{"compound": "trigonal zirconium(IV) telluride", "space_group": "P-3m1, #164", "method": "DFT-LDA", "average DOS within approximately ±0.2 eV of the Fermi level [states/eV per atom]": 0.345, "average Fermi velocity [10⁵ m/s]": 5.348}